DFT results

4H-SiC, Ga on the C site, polytype 4H, hexagonal C lattice position, uncharged, paramagnetic with 1 unpaired e⁻
functional: GGA-PBEsol
remark: rough, as its electronic state depends on the k-points; sensitive to a small gap between the defect's levels
on-site IFC of Ga (softest axis): 16.2 eV/Å²
on-site force constant of Ga along the intermediate principal axis: 20.8 eV/Å²
on-site force constant of Ga along the stiffest direction: 22.6 eV/Å²

rock salt AlN with Li on 8.33% of the cation sites and Si on 16.7% of the cation sites, stress-free, one quasi-random Al36Si8Li4N48 cell
functional: r2SCAN+rVV10
mean atomic charge of Al from Bader analysis: 2.54 e
mean atomic charge of Li from Bader analysis: 0.88 e
mean atomic charge of Si from Bader analysis: 3.15 e
mean atomic charge of N from Bader analysis: -2.50 e

MoC (space group P-6m2, hexagonal), Pd on the C site
functional: r²SCAN
Bader charge on Pd: -0.54 e
μ(Pd): 0 Bohr magnetons
trace of the relaxation volume tensor: 14.1 Å³
minimum Pd-Mo distance: 2.38 Å
minimum Pd-C distance: 2.80 Å

Langmuir–Hinshelwood step Mo(acac)2* + O* → Mo(acac)* + CH3C(O)2CHC(CH3)O* over Mo(111), acac: acetylacetonate
functional: optB88-vdW//rev-vdW-DF2
remark: the same calculation in rev-vdW-DF2 missed its lab check
reaction barrier referenced to the separately adsorbed reactants: 1.40 eV

bare TiN(100), ordered monolayer of the alcohol C18H38O (R-OH → RO* + ½ H2, R = octadecyl), 3.74 molecules per nm², 1 per cell
functional: optB88-vdW on rev-vdW-DF2 geometries
remark: this kind of calculation missed its lab check; such changes were mostly too negative; noisy by about 0.05 eV
Φ_coated − Φ_uncoated: 0.02 eV

amorphous Ga-Zn-O with Ga:Zn = 1:5, O atom (bonded to 1 Ga and 2 Zn; 1.74 Å from the defect) at interstitial H (charge -1; as a hydroxyl; nearest metals Zn at 2.3 Å, Zn at 2.3 Å, Zn at 2.4 Å, Zn at 2.6 Å and Zn at 2.9 Å)
functional: r²SCAN
remark: such values missed their lab check; a learned potential made the glass; it may ionize in a larger cell; metals trap two of the electrons, and in HSE06 such forms are almost never as stable as charge +1; includes a lasting rearrangement of the glass
electric quadrupole coupling constant C_Q of the O-17 nucleus: 4.20 MHz
EFG tensor asymmetry: 0.25

N diffusion within the Σ5 symmetric tilt grain boundary with (210) boundary plane and [001] tilt axis in fcc Ir
functional: r²SCAN
remark: this method missed its lab check
activation energy for diffusion along [001] (including any defect formation energy): 0.68 eV
activation energy for diffusion along [1-20] (including any defect formation energy): 1.26 eV
activation energy difference relative to bulk diffusion, along the easiest direction: -1.59 eV
effective boundary activation energy with segregation, Qgb + E_seg, minus the bulk activation energy (lowest-Q direction): -2.81 eV

amorphous indium gallium zinc oxide with an atomic ratio of In:Ga:Zn = 2:1:1, In atom (bonded to 5 O; 2.80 Å from the defect) at an O vacancy with one H 2.1 Å away (charge -1; as H on metal; the missing O was bonded to 2 In and 1 Ga; the metals nearest to the vacant site are Ga at 1.5 Å, In at 1.7 Å, In at 2.3 Å, Ga at 3.8 Å and In at 3.9 Å)
functional: HSE06 on r2SCAN geometries
remark: such values missed their lab check, which had only other elements; a learned potential made the glass; metals trap two of the electrons, and in HSE06 such forms are almost never as stable as charge +1
C_Q(¹¹⁵In): -366 MHz